According to r2SCAN with a full core hole, an O atom (of a hydroxyl; neighbours Ga at 2.19 Å (which has 6 O), In at 2.25 Å (5 O), In at 2.31 Å (6 O); H at 0.971 Å; 0.97 Å from the defect) at interstitial H (charge +1; as a hydroxyl; nearest metals Ga at 2.5 Å, In at 2.6 Å, Ga at 2.6 Å, In at 2.6 Å and Ga at 2.7 Å) in amorphous ternary oxide containing indium and gallium in a mole ratio of 1 to 5 (spectral broadening 1 eV, measured ZnO peak used as the energy calibration standard) (remark: not checked against measurements; a learned potential made the glass) has a peak absorption cross section at the oxygen K edge (1st peak out of 4) of 1.41 Mb, a cross section at the 2nd of 4 maxima in the O K-edge NEXAFS of 0.90 Mb, an O K-edge XANES intensity at the top of peak 3 of 4 (as a cross section) of 0.63 Mb and an O K-edge absorption cross section at the 4th of 4 peaks of 0.36 Mb.
At the LAK with a full core hole on r2SCAN geometries level, an O atom (neighbours In at 2.03 Å (which has 4 O), In at 2.04 Å (4 O), In at 2.12 Å (6 O); 1.82 Å from the defect) at an O vacancy (charge +2; the missing O was bonded to 3 In and 1 Ga; nearest metals In at 2.3 Å, Ga at 2.4 Å, In at 2.5 Å, In at 3.2 Å and Ga at 3.5 Å) in amorphous ternary oxide containing indium and gallium in a mole ratio of 2 to 1 (spectral broadening 1 eV, measured ZnO peak used as the energy calibration standard) (remark: not checked against measurements; a learned potential made the glass) shows a peak absorption cross section at the oxygen K edge (1st peak out of 2) of 1.16 Mb and a cross section at the 2nd of 2 maxima in the O K-edge NEXAFS of 0.65 Mb.
At the r2SCAN with half a core hole level, an O atom (of a hydroxyl; neighbours Ga at 1.91 Å (which has 4 O), In at 2.08 Å (5 O); H at 0.989 Å; 0.99 Å from the defect) at interstitial H (charge +1; as a hydroxyl; nearest metals Ga at 2.4 Å, Ga at 2.5 Å, In at 2.7 Å, Ga at 2.8 Å and In at 3.5 Å) in reduced-density amorphous InGaZnO<sub>4</sub> (ρ = 5.53 g cm⁻³) (spectral broadening 1 eV, measured ZnO peak used as the energy calibration standard) (remark: not checked against measurements; a learned potential made the glass) shows a peak absorption cross section at the oxygen K edge (1st peak out of 3) of 0.75 Mb, a cross section at the 2nd of 3 maxima in the O K-edge NEXAFS of 1.52 Mb and an O K-edge XANES intensity at the top of peak 3 of 3 (as a cross section) of 0.51 Mb.
At the r2SCAN with a full core hole level, an O atom (neighbours Zn at 1.96 Å (which has 4 O), Zn at 1.97 Å (4 O), Zn at 2.07 Å (4 O), In at 2.21 Å (6 O)) in amorphous In-Zn oxide (In:Zn = 1:2) (defect-free, quenched sample 5, 1 eV broadening, energy scale calibrated to ZnO's measured peak) (remark: not checked against measurements; a learned potential made the glass) shows a peak absorption cross section at the oxygen K edge (1st peak out of 3) of 0.97 Mb, a cross section at the 2nd of 3 maxima in the O K-edge NEXAFS of 0.87 Mb and an O K-edge XANES intensity at the top of peak 3 of 3 (as a cross section) of 0.36 Mb.
At the r2SCAN with a full core hole level, an O atom (neighbours Ga at 1.85 Å (which has 5 O), Ga at 1.93 Å (5 O), In at 2.11 Å (5 O)) in In-Ga-Zn oxide (amorphous, 1:4:1 metal atomic ratio) (pristine structure from quench run 7, 1 eV line broadening, absolute energy scale set by the measured peak of ZnO) (remark: not checked against measurements; a learned potential made the glass) shows a peak absorption cross section at the oxygen K edge (1st peak out of 3) of 1.13 Mb, a cross section at the 2nd of 3 maxima in the O K-edge NEXAFS of 0.97 Mb and an O K-edge XANES intensity at the top of peak 3 of 3 (as a cross section) of 0.42 Mb.
According to r2SCAN with half a core hole, an O atom (of a hydroxyl; neighbours In at 2.19 Å (which has 6 O), In at 2.22 Å (6 O), In at 2.25 Å (6 O); H at 1.012 Å; 1.01 Å from the defect) at interstitial H (charge +1; as a hydroxyl; nearest metals In at 2.6 Å, In at 2.7 Å, In at 2.8 Å, In at 2.9 Å and In at 3.0 Å) in amorphous ternary oxide containing indium and zinc in a mole ratio of 2 to 1 (spectral broadening 1 eV, measured ZnO peak used as the energy calibration standard) (remark: not checked against measurements; a learned potential made the glass) has a peak absorption cross section at the oxygen K edge (1st peak out of 2) of 0.77 Mb and a cross section at the 2nd of 2 maxima in the O K-edge NEXAFS of 1.52 Mb.
According to LAK with a full core hole on r2SCAN geometries, an O atom (neighbours Zn at 1.92 Å (which has 4 O), Zn at 1.97 Å (4 O), Zn at 2.03 Å (3 O), Zn at 2.04 Å (4 O); 3.44 Å from the defect) at an O vacancy (charge 0; the missing O was bonded to 4 Zn; nearest metals Zn at 1.6 Å, Zn at 1.9 Å, Zn at 1.9 Å, Zn at 3.0 Å and In at 3.6 Å) in In-Ga-Zn oxide (amorphous, 1:1:4 metal atomic ratio) (spectral broadening 1 eV, measured ZnO peak used as the energy calibration standard) (remark: not checked against measurements; a learned potential made the glass) has a peak absorption cross section at the oxygen K edge (1st peak out of 2) of 1.24 Mb and a cross section at the 2nd of 2 maxima in the O K-edge NEXAFS of 0.33 Mb.
According to LAK with a full core hole on r2SCAN geometries, an O atom (neighbours Ga at 1.86 Å (which has 4 O), Ga at 2.04 Å (5 O), Zn at 2.14 Å (5 O), In at 2.41 Å (6 O); 2.33 Å from the defect) at an O vacancy (charge +2; the missing O was bonded to 2 Ga and 1 Zn; nearest metals Ga at 2.0 Å, Zn at 2.2 Å, Ga at 2.2 Å, Ga at 2.9 Å and Ga at 2.9 Å) in amorphous In-Ga-Zn oxide (In:Ga:Zn = 1:3:2) (1 eV broadening, energy scale calibrated to ZnO's measured peak) (remark: not checked against measurements; a learned potential made the glass) has a peak absorption cross section at the oxygen K edge (1st peak out of 2) of 1.22 Mb and a cross section at the 2nd of 2 maxima in the O K-edge NEXAFS of 0.68 Mb.
According to r2SCAN with half a core hole, an O atom (neighbours Zn at 2.02 Å (which has 5 O), In at 2.17 Å (5 O), In at 2.18 Å (5 O), Zn at 2.29 Å (4 O); 2.66 Å from the defect) at an O vacancy (charge 0; the missing O was bonded to 2 In and 2 Zn; nearest metals In at 1.7 Å, In at 2.0 Å, Zn at 2.1 Å, Zn at 2.5 Å and In at 3.6 Å) in amorphous ternary oxide containing indium and zinc in a mole ratio of 1 to 1 (spectral broadening 1 eV, measured ZnO peak used as the energy calibration standard) (remark: not checked against measurements; a learned potential made the glass) has a peak absorption cross section at the oxygen K edge (1st peak out of 3) of 1.00 Mb, a cross section at the 2nd of 3 maxima in the O K-edge NEXAFS of 0.94 Mb and an O K-edge XANES intensity at the top of peak 3 of 3 (as a cross section) of 0.79 Mb.
At the LAK with a full core hole on r2SCAN geometries level, an O atom (neighbours Ga at 1.81 Å (which has 4 O), Zn at 1.93 Å (4 O), Zn at 2.01 Å (4 O)) in amorphous ternary oxide containing gallium and zinc in a mole ratio of 2 to 1 (pristine structure from quench run 4, 1 eV line broadening, absolute energy scale set by the measured peak of ZnO) (remark: not checked against measurements; a learned potential made the glass) shows a peak absorption cross section at the oxygen K edge (1st peak out of 2) of 0.94 Mb and a cross section at the 2nd of 2 maxima in the O K-edge NEXAFS of 0.91 Mb.
At the LAK with a full core hole on r2SCAN geometries level, an O atom (of a hydroxyl; neighbours Ga at 1.89 Å (which has 4 O), Ga at 1.97 Å (5 O); H at 0.984 Å; 0.98 Å from the defect) at interstitial H (charge +1; as a hydroxyl; nearest metals Ga at 2.3 Å, Ga at 2.4 Å, In at 2.8 Å, Ga at 2.9 Å and In at 3.0 Å) in amorphous In-Ga-Zn oxide (In:Ga:Zn = 1:2:1) (1 eV broadening, energy scale calibrated to ZnO's measured peak) (remark: not checked against measurements; a learned potential made the glass; includes a lasting rearrangement of the glass) shows a peak absorption cross section at the oxygen K edge (1st peak out of 2) of 1.83 Mb and a cross section at the 2nd of 2 maxima in the O K-edge NEXAFS of 0.49 Mb.
At the LAK with a full core hole on r2SCAN geometries level, an O atom (neighbours Ga at 1.85 Å (which has 5 O), In at 2.08 Å (6 O), In at 2.15 Å (6 O)) in In-Ga-Zn oxide (amorphous, 3:2:1 metal atomic ratio) (pristine structure from quench run 7, 1 eV line broadening, absolute energy scale set by the measured peak of ZnO) (remark: not checked against measurements; a learned potential made the glass) shows a peak absorption cross section at the oxygen K edge (1st peak out of 3) of 0.94 Mb, a cross section at the 2nd of 3 maxima in the O K-edge NEXAFS of 0.87 Mb and an O K-edge XANES intensity at the top of peak 3 of 3 (as a cross section) of 0.36 Mb.